Simulation summary

Formula	Space group	System	Method	Remark	Result
AlMn₂Gd₂	No. 64	-	PBE+U	-	formation enthalpy -0.01 eV atom⁻¹
WTa₅N₆	No. 162	-	DFT-PBE	-	volume 10.8 Å³ per atom
WTaSe₄	No. 187	+1.5% uniaxial strain along [11-20]	rev-vdW-DF2	-	electronic density of states near the Fermi level (within about 0.2 eV) 0.419 states/eV per atom
Cu₂Rh	No. 164	-	DFT (LDA)	-	electronic density of states near the Fermi level (within about 0.2 eV) 0.839 states/eV per atom
Ge₃C₂	No. 8	+1.5% biaxial strain in the (001) plane, other dimensions held	GFN1-xTB (tight binding)	doubtful: it relaxed to a cell whose proportions differ from the given one's by over 8%	calculated energy band gap 0.00 eV
WGe2	I4/mmm	+1% biaxial strain in the (100) plane, other dimensions held	DFT-PBEsol	-	mean nearest-neighbour distance 2.693 Å; d_min(W–first shell) 2.706 Å; longest center-to-vertex distance in the W coordination polyhedron 2.796 Å
aluminium monoselenide (AlSe)	No. 12	-	rev-vdW-DF2	without LO-TO splitting	highest optical phonon frequency at Γ 448 cm⁻¹
ordered Hf₀.₇₅Zr₀.₂₅O₂	No. 111	+2% biaxial strain in the (001) plane	DFT-PBEsol	without LO-TO splitting	highest optical phonon frequency at Γ 685 cm⁻¹